SrNdON (space group P4/mmm), temperature: 600, doping: 20 | r2SCAN's bands with HSE06's correction to the gap (without spin-orbit coupling) (remark: 4f levels left out) | calculated band gap of the band structure used (negative for band overlap) 1.08 eV
LuSI (space group Pmmn) | HSE06 | calculated bandgap energy 3.5 eV
NaLiZrF₆ (space group P-31m) | HSE06 | calculated bandgap energy 9.2 eV
ThRhH₃ (space group Pm-3m) | r2SCAN | mass density 10.60 g/cc | decomposition energy (negative if stable) 134 meV/atom | E_coh 4.14 eV per atom | Fermi-level density of states 0.49 per eV per atom
TlGe₂I₅ (space group I4/mcm) | r2SCAN | heat of formation -0.4 eV per atom
Ti₂Cu₂SiP (space group Pmc2₁) | isotropic Eliashberg theory in r2SCAN | superconducting critical temperature Tc (isotropic Migdal–Eliashberg, r2SCAN) 0.0 K
TlInPb₂ (space group R-3m) | PBEsol | ρel-ph (T = 300 K, lowest-resistivity direction) 17.42 μΩ-cm | ρ_max/ρ_min over crystal directions 1.08 | phonon contribution to the electrical resistivity at 77 K (Ziman formula) 4.29 μΩ-cm | relative temperature coefficient of the electron-phonon resistivity, d(ln ρ)/dT, at room temperature 0.34 % per K | Drude scattering time τ at room temperature 5.0 fs | plasma frequency (PBEsol) 7.43 eV
CaHgOBr₂ (space group P2₁/c) | r2SCAN+rVV10 | average volume per atom 24 Å³/atom